Compound, Symmetry, System, measured, Theory, Remark, Result
Zn3GeSSe2Te, Pm, -, -, rSCAN, doubtful: it includes the strain energy of another functional's geometry, formation energy -0.54 eV per atom
Bi2SSeTe, R3m, -0.5% biaxial strain in the (0001) plane, -, PBE+D3(BJ), -, lattice constant a 4.150 Å; lattice constant c 28.83 Å; density 7.606 g/cm³; mean distance to the nearest neighbour 2.944 Å; shortest distance from S to its first shell of neighbours 2.960 Å; longest distance from S to its first shell of neighbours 2.999 Å
Mn3CoNi4, Cmmm, "+1.6% biaxial strain in the (001) plane, other dimensions held", -, GGA-PBE, doubtful, magnetic moment 1.85 μB per atom
HfGeSi2Se8, "P3m1, trigonal", -, -, r2SCAN meta-GGA, -, density 2.652 g/cm³; mean distance to the nearest neighbour 2.276 Å; lattice constant a 7.470 Å; lattice constant c 12.17 Å
ordered Cd0.5Mg0.5S0.5Te0.5, "R3m, rhombohedral", "(10-10) plane strained biaxially by +3%, remaining dimensions unchanged", -, HSE06@PBE, -, calculated smallest direct gap 1.214 eV
ordered MoSe0.25Te1.75, "P3m1, trigonal", -, -, rev-vdW-DF2, -, volume 24.7 Å³ per atom
Sn3N4, I-43d, -, "Sn3N4 (γ, spinel, Fd-3m): band gap 1.55 eV", PBE+D3(BJ), -, calculated smallest direct gap 0.493 eV
Ta5AlC6, "Pmmm, orthorhombic", -, -, GGA-PBE, -, volume 11.0 Å³ per atom